compound & space group & system & method & volume per atom [Å^3/atom] \\
\hline
ScO₂ & #2 & +3% uniaxial strain parallel to [001] & MACE-MPA-0 (machine-learned potential) & 12 \\
Hg₂Cd₂S₃Se & #156 & - & r2SCAN & 27 \\
Cd₂SnSiBi₄ & #82 & - & LDA & 34 \\
Ag₂Al₂Se₂TeS & #1 & at a pressure of 6 GPa & r2SCAN & 23 \\